DFT results

amorphous In-Ga-Zn oxide (In:Ga:Zn = 3:1:2), O atom (bonded to 3 In and 1 Zn; 3.87 Å from the defect) at an O vacancy holding one H (charge +1; as H on metal; the missing O was bonded to 1 In and 2 Zn; nearest metals Zn at 1.9 Å, Zn at 2.0 Å, In at 2.1 Å, In at 3.3 Å and Ga at 3.4 Å) / HSE06 on r²SCAN geometries (remark: such values missed their lab check; a learned potential made the glass) / nuclear quadrupole coupling constant C_Q of ¹⁷O -3.03 MHz
amorphous In-Ga-Zn-O (In:Ga:Zn = 3:2:1), O atom (bonded to 3 In and 1 Zn; 2.61 Å from the defect) at an O vacancy holding one H (charge -1; as H on metal; the missing O was bonded to 2 In and 1 Ga; nearest metals In at 1.9 Å, In at 2.1 Å, Ga at 2.4 Å, Ga at 3.3 Å and Ga at 3.4 Å) / HSE06 on r²SCAN geometries (remark: such values missed their lab check; a learned potential made the glass; it may ionize in a larger cell; metals trap two of the electrons, and in HSE06 such forms are almost never as stable as charge +1) / nuclear quadrupole coupling constant C_Q of ¹⁷O 1.88 MHz
amorphous ternary oxide containing indium and zinc in a mole ratio of 1 to 5, O atom (bonded to 4 Zn; 2.79 Å from the defect) at interstitial H (charge -1; as H on metal; nearest metals Zn at 1.6 Å, Zn at 1.9 Å, Zn at 2.1 Å, Zn at 3.0 Å and Zn at 3.1 Å) / LAK on r²SCAN geometries (remark: such values missed their lab check; a learned potential made the glass; usually not the lowest form at this charge; the sign means little, as η is near 1) / nuclear quadrupole coupling constant C_Q of ¹⁷O 1.57 MHz
amorphous In-Ga-Zn-O (In:Ga:Zn = 1:3:2), O atom (bonded to 1 In, 2 Ga and 1 Zn; 3.41 Å from the defect) at interstitial H (charge +1; as a hydroxyl; nearest metals Ga at 2.4 Å, Zn at 2.6 Å, Ga at 2.7 Å, Ga at 2.9 Å and Zn at 3.0 Å) / LAK on r²SCAN geometries (remark: such values missed their lab check; a learned potential made the glass) / nuclear quadrupole coupling constant C_Q of ¹⁷O 2.82 MHz